F occupying the oxygen site in amorphous 5:1:6 In-Ga-Zn oxide, O site, original bond lengths In–O 2.03 Å, Zn–O 2.05 Å, In–O 2.09 Å, Zn–O 2.44 Å; HSE06 (remark: a learned potential made the glass; not checked against measurements; one site in one model); reaction energy of filling the O vacancy (negative if favourable) (from ½F2, charge 0 when empty and +1 when filled, Fermi level at the conduction band minimum) -3.90 eV; reaction energy of filling the O vacancy (negative if favourable) (from ½F2, charge +2 when empty and +1 when filled, Fermi level at the conduction band minimum) -4.20 eV
non-crystalline In-Zn oxide of metal composition In:Zn = 1:1, In atom (bonded to 6 O at 2.09 to 2.32 Å), pristine, quenched model 4; LAK on r2SCAN geometries (remark: such values missed their lab check, which had only other elements; a learned potential made the glass); quadrupole coupling C_Q of ¹¹⁵In -126 MHz